[r2SCAN+rVV10] orpiment (arsenic trisulfide): magnetic moment = 0.0 Bohr magnetons per atom
[r2SCAN+rVV10] LaIr3Ge2 in P6/mmm: magnetic moment = 0.0 Bohr magnetons per atom
[r²SCAN] F6 Ga1 Gd1 in #148 (remark: the magnetic order is undecided): magnetic moment = 0.9 Bohr magnetons per atom
[r2SCAN+rVV10] In2 La1 Ni2 in #139: magnetic moment = 0.0 Bohr magnetons per atom
[r2SCAN+rVV10] Ag2BeGeSe4 in I-4: magnetic moment = 0.0 Bohr magnetons per atom
[r2SCAN+rVV10] Ge1 Pd5 Sb1 in #173: magnetic moment = 0.0 Bohr magnetons per atom
[r²SCAN] α-PbAlO(BO₃): magnetic moment = 0.0 Bohr magnetons per atom
[r²SCAN] Ir1 Pt1 in #166: magnetic moment = 0.0 Bohr magnetons per atom
[r²SCAN] Bi1 Cu6 Se6 in #62: magnetic moment = 0.0 Bohr magnetons per atom
[r2SCAN+rVV10] Bi1 O1 Sc2 in #129: magnetic moment = 0.0 Bohr magnetons per atom
[r²SCAN] Cd1 Pt2 in #141: magnetic moment = 0.0 Bohr magnetons per atom
[r²SCAN] Ge1 La16 O72 Si23 in #8: magnetic moment = 0.0 Bohr magnetons per atom
[r2SCAN+rVV10] As1 Cu1 Pt1 Se2 in #13: magnetic moment = 0.0 Bohr magnetons per atom
[HSEsol] Ag16 Al16 S1 Se24 Te7 in #5: magnetic moment = 0.0 Bohr magnetons per atom
[r²SCAN] CeCoSi in P4/nmm: magnetic moment = 0.1 Bohr magnetons per atom
[r2SCAN+rVV10] Ca5 Sb2 Te2 in #64: magnetic moment = 0.0 Bohr magnetons per atom
[r2SCAN+U] Mg4Mo2O9 in C2/c: magnetic moment = 0.1 Bohr magnetons per atom
[r²SCAN] Pd48GaP15 in Cm: magnetic moment = 0.0 Bohr magnetons per atom
[r²SCAN] C1 Si1 Ti3 in #63: magnetic moment = 0.0 Bohr magnetons per atom
[r²SCAN] V9Mo in Cmmm (remark: the magnetic order is undecided): magnetic moment = 0.0 Bohr magnetons per atom
[r²SCAN] La1 Si1 Te3 in #148: magnetic moment = 0.0 Bohr magnetons per atom
[r2SCAN+rVV10] S4 Sn1 Tl2 Zn1 in #121: magnetic moment = 0.0 Bohr magnetons per atom
[r2SCAN+rVV10] spinel La₂CdSe₄: magnetic moment = 0.0 Bohr magnetons per atom
[r2SCAN+rVV10] φ-AgIn2 in I4/mcm: magnetic moment = 0.0 Bohr magnetons per atom